Relaxed structures from a DFT study of interstitial O near the interface of Al2O3 on GaN(0001)

They can include metastable forms and reference structures, such as a clean host or a free molecule. Learned potentials proposed many of the starting structures, and made any amorphous part.

A periodic cell (Al104Ga150H8N150O159), relaxed in HSE06:
571
Lattice="11.037 11.47 0 -11.92 11.47 0 -0.3313 -0.3754 23.6772" pbc="T T T"
N 2.542 3.994 0.037
N -3.639 5.5 0.005
N 0.794 10.1 0.035
N 8.261 13.91 0.042
N -4.058 16.971 0.045
N 0.355 21.55 0.035
N 0.365 1.65 0.102
N -0.528 4.788 0.077
N -4.515 8.558 0.149
N -3.176 13.932 0.118
N 2.084 15.479 0.08
N -0.965 16.259 0.132
N 4.747 6.268 0.169
N 1.694 7.095 0.202
N 6.961 8.557 0.153
N -7.572 9.366 0.187
N 3.905 9.372 0.183
N -5.379 11.645 0.236
N 6.093 11.642 0.234
N -0.104 13.165 0.198
N 4.304 17.738 0.167
N -1.431 7.858 0.253
N -2.321 10.898 0.278
N 9.155 10.891 0.278
N 1.243 18.532 0.258
N -1.875 19.305 0.293
Ga -1.009 2.943 0.6
Ga 1.263 5.267 0.687
Ga -1.93 6.037 0.71
Ga -8.933 10.628 0.741
Ga 2.546 10.634 0.742
Ga -6.76 12.955 0.675
Ga 4.719 12.959 0.672
Ga -9.765 13.665 0.687
Ga 1.718 13.669 0.704
Ga -4.564 15.212 0.677
Ga 6.916 15.207 0.653
Ga -7.608 15.94 0.746
Ga 3.872 15.94 0.748
Ga -4.929 6.755 0.767
Ga 3.485 7.583 0.814
Ga 0.342 8.366 0.818
Ga -5.81 9.831 0.827
Ga 5.668 9.831 0.828
Ga -0.512 11.345 0.799
Ga 7.855 12.202 0.844
Ga -1.443 14.484 0.777
Ga 0.785 16.715 0.806
Ga -2.343 17.477 0.806
Ga -5.365 18.223 0.773
Ga 3.039 19.046 0.82
Ga -0.099 19.825 0.836
Ga -0.951 22.802 0.792
Ga -2.793 9.093 0.875
Ga 8.684 9.087 0.884
Ga -3.619 12.206 0.852
N -0.993 2.883 2.513
N 1.264 5.295 2.633
N 2.1 2.213 2.664
N 4.296 4.493 2.711
N -1.886 6.054 2.663
N -4.941 6.787 2.729
N 6.528 6.789 2.732
N -8.938 10.628 2.706
N 2.542 10.629 2.707
N -0.524 11.38 2.74
N -6.74 12.917 2.665
N 4.748 12.919 2.663
N 1.674 13.676 2.674
N -1.418 14.446 2.726
N -4.528 15.203 2.676
N 6.972 15.202 2.663
N 3.873 15.962 2.712
N 0.79 16.734 2.747
N -0.963 22.843 2.735
N 3.437 7.57 2.751
N 0.354 8.336 2.756
N -2.753 9.098 2.799
N 8.723 9.092 2.807
N -5.829 9.858 2.763
N 5.649 9.858 2.763
N -3.633 12.167 2.778
N 7.847 12.164 2.772
N -2.307 17.487 2.756
N 2.999 19.036 2.757
N -0.086 19.8 2.77
Ga -0.541 4.728 2.901
Ga 0.332 1.716 3.347
Ga -8.498 12.416 3.34
Ga 2.996 12.412 3.342
Ga -6.287 14.691 3.331
Ga 5.214 14.691 3.329
Ga 2.524 3.991 3.35
Ga -3.619 5.499 3.351
Ga 4.759 6.275 3.355
Ga 1.671 7.047 3.379
Ga -1.418 7.808 3.379
Ga -4.518 8.571 3.401
Ga 6.956 8.571 3.405
Ga -7.609 9.363 3.371
Ga 3.87 9.363 3.37
Ga 0.797 10.117 3.4
Ga -2.299 10.89 3.396
Ga 9.181 10.887 3.395
Ga -5.415 11.66 3.367
Ga 6.071 11.66 3.365
Ga -0.085 13.172 3.361
Ga -3.195 13.96 3.371
Ga 8.32 13.962 3.351
Ga 2.115 15.449 3.361
Ga -0.976 16.223 3.389
Ga -4.081 16.972 3.361
Ga 4.328 17.746 3.356
Ga 1.235 18.515 3.395
Ga -1.861 19.275 3.391
Ga 0.354 21.584 3.4
O -0.621 4.134 4.606
N 0.347 1.652 5.327
N 2.523 3.998 5.319
N -3.61 5.522 5.31
N 4.758 6.29 5.312
N 1.679 7.057 5.334
N -1.421 7.832 5.333
N -4.509 8.59 5.346
N 6.966 8.585 5.348
N -7.61 9.359 5.323
N 3.87 9.364 5.321
N 0.786 10.108 5.345
N -2.293 10.895 5.343
N 9.185 10.872 5.347
N 6.072 11.647 5.315
N -5.403 11.655 5.317
N -8.502 12.414 5.302
N 2.987 12.41 5.302
N -0.09 13.166 5.318
N -3.18 13.946 5.326
N 8.294 13.915 5.329
N -6.28 14.696 5.292
N 5.216 14.699 5.293
N 2.106 15.453 5.32
N -0.973 16.219 5.342
N -4.071 16.987 5.312
N 4.323 17.761 5.31
N 1.229 18.507 5.342
N -1.855 19.273 5.341
N 0.35 21.559 5.345
N -0.51 4.847 5.844
Ga 4.312 4.498 5.925
Ga -4.946 6.795 5.949
Ga -6.739 12.919 5.947
Ga 4.751 12.922 5.947
Ga 3.882 15.969 5.925
Ga 2.089 2.205 5.978
Ga -4.052 3.735 5.955
Ga 6.53 6.793 5.951
Ga -8.043 7.568 5.951
Ga 3.443 7.581 5.952
Ga 0.347 8.322 5.991
Ga -2.734 9.113 5.974
Ga 8.746 9.085 5.974
Ga -5.843 9.871 5.957
Ga 5.636 9.869 5.959
Ga -8.934 10.632 5.973
Ga 2.547 10.633 5.974
Ga -0.526 11.39 5.992
Ga 7.838 12.135 5.965
Ga -3.633 12.159 5.96
Ga 1.667 13.673 5.974
Ga -1.41 14.434 5.978
Ga -4.516 15.21 5.95
Ga 0.789 16.727 5.988
Ga -2.308 17.491 5.966
Ga -0.092 19.781 5.988
Ga -0.963 22.827 5.999
Ga -0.992 2.85 6.067
Ga 1.314 5.311 6.095
Ga -1.919 6.106 6.058
N 2.093 2.202 7.945
N -4.055 3.74 7.909
N 4.313 4.509 7.872
N -4.936 6.813 7.895
N 6.539 6.811 7.896
N -8.05 7.574 7.901
N 3.429 7.578 7.905
N 0.35 8.314 7.949
N -2.711 9.1 7.927
N -5.844 9.881 7.904
N 5.633 9.88 7.906
N -8.945 10.629 7.923
N 2.536 10.631 7.923
N -0.514 11.378 7.949
N -3.626 12.144 7.912
N 7.848 12.13 7.921
N -6.746 12.921 7.895
N 4.737 12.923 7.895
N 1.658 13.671 7.935
N -1.399 14.423 7.938
N -4.506 15.211 7.899
N 3.876 15.982 7.87
N -2.312 17.488 7.916
N -0.091 19.776 7.942
N -3.155 20.556 7.925
N -0.966 2.904 8.022
N -1.889 6.054 7.995
N -11.99 11.36 7.959
N 0.779 16.728 7.959
N 1.254 5.278 8.051
Ga -6.708 6.301 8.489
Ga 4.767 6.298 8.492
Ga -4.497 8.617 8.516
Ga 6.978 8.614 8.514
Ga -7.613 9.365 8.538
Ga 3.867 9.366 8.541
Ga -5.407 11.673 8.549
Ga -3.181 13.927 8.537
Ga -6.283 14.705 8.503
Ga 5.198 14.706 8.504
Ga 2.134 15.449 8.542
Ga -2.755 2.436 8.576
Ga 2.585 3.969 8.58
Ga -0.574 4.739 8.572
Ga -3.646 5.529 8.588
Ga 1.687 7.078 8.617
Ga -1.409 7.811 8.622
Ga -10.683 10.073 8.618
Ga 0.793 10.089 8.614
Ga -2.284 10.887 8.579
Ga 9.195 10.874 8.582
Ga 6.067 11.669 8.558
Ga -8.498 12.401 8.585
Ga 2.984 12.404 8.582
Ga -0.09 13.142 8.627
Ga -1.013 16.218 8.577
Ga -4.077 16.998 8.556
Ga 1.239 18.522 8.575
Ga -1.853 19.255 8.584
Ga 0.359 1.645 8.666
N -6.694 6.322 10.412
N 4.782 6.318 10.417
N -4.485 8.669 10.449
N 6.99 8.667 10.446
N -6.286 14.728 10.429
N 5.19 14.727 10.43
N -2.748 2.449 10.508
N 2.607 3.97 10.535
N -3.671 5.533 10.544
N -7.623 9.378 10.479
N 3.854 9.376 10.482
N -2.258 10.891 10.527
N 9.219 10.885 10.53
N -5.427 11.719 10.495
N 6.041 11.718 10.506
N -8.518 12.396 10.542
N 2.958 12.4 10.537
N -3.177 13.931 10.472
N 2.161 15.449 10.504
N -4.104 17.004 10.518
N -1.847 19.222 10.538
N -0.605 4.743 10.562
N 1.701 7.041 10.593
N -1.403 7.767 10.569
N -10.671 10.015 10.583
N 0.806 10.025 10.58
N -0.095 13.11 10.624
N -1.042 16.216 10.552
N 1.26 18.498 10.559
N 0.354 1.627 10.657
Ga 1.222 5.218 11.007
Ga 0.784 16.687 11.004
Ga -1.004 2.928 11.147
Ga -4.092 3.72 11.066
Ga 4.382 4.555 11.083
Ga -4.968 6.876 11.079
Ga 6.515 6.871 11.067
Ga -7.985 7.59 11.082
Ga 3.497 7.589 11.096
Ga -2.705 9.119 11.104
Ga 8.776 9.107 11.09
Ga -5.844 9.926 11.057
Ga 5.632 9.921 11.062
Ga -1.445 14.402 11.14
Ga -4.527 15.191 11.05
Ga 3.937 16.03 11.071
Ga 2.131 2.21 11.23
Ga -8.936 10.615 11.211
Ga 2.542 10.618 11.207
Ga -3.637 12.149 11.165
Ga 7.834 12.132 11.184
Ga -6.764 12.99 11.159
Ga 4.704 12.996 11.168
Ga 1.683 13.688 11.201
Ga -1.942 6.023 11.277
Ga 0.344 8.249 11.276
Ga -11.986 11.264 11.305
Ga -0.507 11.276 11.295
Ga -2.384 17.491 11.27
Ga -0.1 19.703 11.253
H -3.599 12.117 12.705
H 7.858 12.066 12.722
O 1.093 5.035 12.842
O -4.887 7.403 12.838
O 6.591 7.386 12.832
O 0.651 16.501 12.836
O -7.586 7.517 12.882
O 3.891 7.503 12.894
O -2.401 8.978 12.934
O -6.141 10.005 12.873
O 5.333 9.986 12.878
O -7.097 13.388 12.933
O 4.345 13.424 12.937
O -4.603 14.843 12.873
O 6.868 14.844 12.887
O -7.159 16.237 12.933
O 4.326 16.256 12.918
O -2.839 20.431 12.919
O 1.394 13.93 13.041
O 1.838 2.466 13.068
O -1.089 3.006 13.088
O -2.444 6.145 13.142
O -0.24 10.715 13.094
O -8.919 10.847 13.101
O 2.562 10.838 13.095
O -1.527 14.478 13.079
O -2.883 17.606 13.132
O -0.683 22.173 13.1
O 0.23 7.864 13.183
O -0.213 19.322 13.163
Al -3.329 7.683 13.669
Al -6.321 14.764 13.745
Al 5.156 14.783 13.748
Al -3.773 19.144 13.661
Al 0.5 3.597 13.793
Al -6.176 8.394 13.805
Al 5.304 8.375 13.807
Al 0.068 15.06 13.786
Al -2.759 2.908 13.891
Al 4.03 6.069 13.924
Al 0.836 6.381 13.944
Al -7.305 10.904 13.932
Al 4.168 10.876 13.938
Al -3.197 14.376 13.883
Al 3.595 17.553 13.912
Al 0.396 17.848 13.94
Al -0.903 9.216 14.075
Al -1.346 20.672 14.068
Al -10.348 11.135 14.316
Al 1.133 11.152 14.308
Al 2.402 13.875 14.521
Al -9.108 13.876 14.565
O 8.207 12.804 14.749
O -0.296 5.24 14.827
O 2.428 6.199 14.766
O 6.969 8.619 14.849
O -3.268 12.806 14.754
O -0.732 16.709 14.829
O 1.993 17.673 14.751
Al -2.146 5.744 14.919
O -4.505 8.629 14.857
Al -2.582 17.21 14.91
O -7.219 9.431 14.969
O 4.255 9.412 14.977
O -6.396 11.947 15.018
O 5.082 11.94 15.001
O -7.808 15.043 15.013
O 3.678 15.065 14.997
O -6.392 6.874 15.058
O 5.089 6.858 15.061
O -1.837 7.629 15.113
O -2.279 19.096 15.101
O 0.412 0.782 15.178
O -2.511 4.026 15.185
O 0.712 9.645 15.241
O 9.442 10.247 15.212
O -2.027 10.256 15.224
O -8.891 12.224 15.242
O 2.592 12.223 15.22
O -0.027 12.266 15.173
O -5.268 14.45 15.225
O 6.207 14.448 15.23
O -2.949 15.494 15.179
O 0.266 21.091 15.238
O 1.328 3.154 15.376
Al -1.775 11.983 15.37
Al 9.697 11.972 15.363
O 0.915 14.621 15.353
Al -4.901 12.646 15.588
Al 6.573 12.643 15.582
O -3.954 5.947 15.667
O -4.389 17.416 15.664
Al -3.506 9.642 15.942
Al 7.963 9.639 15.932
Al -4.974 7.331 16.123
Al 6.503 7.324 16.123
Al -4.021 4.224 16.292
Al -4.458 15.696 16.287
Al 2.415 6.484 16.516
O 7.25 11.091 16.542
Al -7.426 12.312 16.505
Al 4.051 12.308 16.491
Al 1.988 17.964 16.499
Al 0.61 1.963 16.643
Al -0.166 5.049 16.624
O -4.221 11.096 16.55
Al 0.185 13.458 16.631
Al -0.598 16.551 16.631
Al -7.404 9.162 16.655
Al 4.064 9.152 16.664
Al -7.573 15.421 16.738
Al 3.901 15.428 16.725
O -1.163 1.44 16.836
O -8.883 8.218 16.838
O 2.574 8.214 16.847
O -1.588 12.927 16.838
O 0.747 6.467 16.916
Al 0.976 9.115 16.891
O 0.31 17.988 16.877
Al 0.531 20.546 16.888
O -1.75 5.819 16.961
Al -1.861 7.605 17.029
O -2.187 17.303 16.965
Al -2.307 19.084 17.015
O -3.506 8.281 17.087
O 7.966 8.278 17.078
O -5.772 12.907 17.204
O 5.698 12.897 17.196
O -6.148 8.062 17.349
O -8.106 13.833 17.309
O 3.369 13.835 17.274
O 3.234 5.211 17.42
O 5.323 8.052 17.351
O -0.707 8.895 17.439
O -5.997 15.988 17.373
O 5.475 15.989 17.369
O 2.784 16.683 17.408
O -1.157 20.367 17.438
O -0.027 3.548 17.519
O -7.499 10.752 17.461
O 3.968 10.751 17.454
O -0.447 15.04 17.505
O -2.978 3.817 17.775
O -3.414 15.299 17.771
Al -1.924 2.456 18.025
Al -2.362 13.937 18.022
Al -4.772 11.835 18.07
Al 6.699 11.827 18.063
O -10.442 12.861 18.129
O 1.067 12.88 18.123
O -9.932 9.845 18.471
O 1.55 9.865 18.475
Al -2.421 5.352 18.696
O 8.045 12.648 18.744
O -3.425 12.658 18.748
Al -2.859 16.836 18.698
O -1.783 7.204 18.995
Al -8.59 13.796 19.007
Al 2.83 13.795 18.953
O -2.226 18.697 19.008
Al -6.412 7.688 19.062
Al 5.066 7.683 19.067
Al -1.199 9.325 19.113
Al -1.655 20.764 19.121
O -5.57 10.799 19.249
O 5.899 10.79 19.242
Al -10.396 11.441 19.202
Al 1.091 11.46 19.208
Al -6.022 16.116 19.199
Al 5.433 16.117 19.195
O -0.631 11.039 19.305
O -1.079 22.479 19.32
Al 0.311 3.446 19.378
O 2.143 3.672 19.364
Al 2.93 5.324 19.372
O -6.84 6.025 19.413
O 4.651 6.015 19.42
O -7.738 8.817 19.424
O 3.738 8.817 19.422
O -2.793 10.127 19.36
O 8.674 10.115 19.354
Al -7.388 10.65 19.354
Al 4.082 10.658 19.353
Al -0.141 14.952 19.384
O 1.677 15.156 19.35
O -1.217 16.439 19.448
Al 2.485 16.79 19.372
O -0.931 2.188 19.503
O -0.782 4.942 19.475
O 1.674 6.646 19.461
O -1.365 13.68 19.499
O 1.226 18.115 19.455
Al 1.935 8.452 19.648
O -8.53 12.065 19.593
O 2.945 12.08 19.595
O -3.957 5.213 19.694
Al -2.062 11.984 19.678
Al 9.409 11.959 19.667
O -7.095 14.749 19.682
O 4.327 14.767 19.657
O -4.382 16.678 19.71
Al 1.496 19.917 19.651
Al -0.197 6.665 19.798
Al -0.643 18.139 19.821
O -4.992 8.109 19.942
O 6.487 8.1 19.944
Al -4.364 9.694 19.868
Al 7.105 9.69 19.869
O 0.109 8.503 20.069
O -0.331 19.971 20.088
O -10.339 11.185 21.136
O 1.135 11.2 21.135
O 0.536 3.613 21.297
O 3.052 5.136 21.294
O -7.5 10.62 21.322
O 3.967 10.627 21.317
O 6.252 13.567 21.29
O 0.088 15.103 21.314
O 2.599 16.61 21.302
O -2.6 12.111 21.41
O 8.85 12.092 21.39
O -5.181 13.57 21.355
O -0.7 6.331 21.538
O -9.44 8.65 21.469
O 2.031 8.662 21.466
O -8.505 13.745 21.525
Al 4.772 14.422 21.537
O 5.349 16.248 21.513
O -6.112 16.25 21.54
O -2.538 3.855 21.556
Al -3.892 5.135 21.628
O -4.231 9.76 21.636
O 7.234 9.758 21.637
O 2.951 13.76 21.55
Al -6.67 14.419 21.567
O -2.957 15.334 21.592
O -1.145 17.79 21.561
O -3.46 6.927 21.714
O -6.651 7.644 21.746
O 4.821 7.646 21.746
O -1.445 9.285 21.725
Al -8.754 11.918 21.673
Al 2.719 11.933 21.676
Al -4.317 16.605 21.658
O -3.905 18.394 21.731
O -1.899 20.733 21.741
Al 2.243 3.633 21.825
Al 0.475 9.608 21.765
Al 7.862 13.596 21.844
Al 0.033 21.059 21.764
Al -0.884 4.525 21.851
Al -4.85 8.074 21.888
Al 6.625 8.071 21.893
Al -3.57 13.613 21.91
Al 1.786 15.119 21.866
Al -1.314 15.995 21.927
Al 4.477 5.899 21.985
Al -7.817 9.004 22.008
Al 3.658 9.011 22.006
Al 4.03 17.37 21.983
Al -1.85 7.546 22.106
Al -2.712 10.489 22.137
Al 8.758 10.478 22.137
Al -2.297 18.999 22.146
H 0.081 1.194 22.765
H 1.375 6.798 22.865
H -5.675 11.239 22.895
H 5.797 11.234 22.892
H -0.458 12.771 22.856
H 0.908 18.184 22.917
N -8.823 11.982 23.649
N 4.816 14.339 23.644
N 2.651 11.987 23.652
N -6.659 14.337 23.653
